We ran DD-r²SCAN on Pt on Mg's site in MgO (space group Fm-3m) (net spin 1 μB at charge +1 and 2 μB at charge 0) (remark: the carrier changes its orbital on the way; such barriers missed their lab check, and real ones can be far lower) and found that its classical capture barrier from the configuration-coordinate curves (electron capture at charge +1) is 0.85 eV, its Marcus capture barrier (electron capture at charge +1) is 0.97 eV and its Marcus capture barrier (hole capture at charge 0) is 0.74 eV.

When *IrCl(CO)3 → *Ir(CO)3 + *Cl on Ir(111) predosed with boron to 21.3 atoms nm⁻² (A = 1.03 nm²) is calculated with rev-vdW-DF2 (remark: this method missed its lab check on clean surfaces' barriers; the surface itself rearranges; the layer rearranges into a higher form than its reference, and a lower one may exist; the search may have missed a lower arrangement of the layer; no saddle, as the path falls straight to the products), the energy of the proposed path's top relative to the gas-phase reactant is -2.38 eV.